Computed values

When Cu5Zn8 (space group I-43m) is calculated with r²SCAN, for the best-conducting or the mean polarisation (remark: above a zero of ε1 at 0.90 eV that is too damped to count), the first plasmon energy E$_{p}$ (best-conducting or mean polarisation) is 13.44 eV.